Within r²SCAN, alpha-Ti [P6$_{3}$/mmc] is found to have a density of electronic states g(E) within roughly 0.4 eV on either side of the Fermi level of 1.135 states/eV per atom.